Calculated properties

monolayer GaSe-type AlSe on a polar monolayer of CuInP2Se6, √3×√3 on 1×1 cells, rotated by 30°, the polar layer strained to fit, as the polar layer's dipole switches from away from GaSe-type AlSe to toward it | HSE06 on r2SCAN+rVV10 geometries (remark: not checked against measurements) | change in the valence band offset (GaSe-type AlSe's edge minus the polar layer's) -0.316 eV | change in the conduction band offset (GaSe-type AlSe's edge minus the polar layer's) -0.486 eV | change in the mean electrostatic potential at GaSe-type AlSe's atoms relative to the polar layer's 0.339 V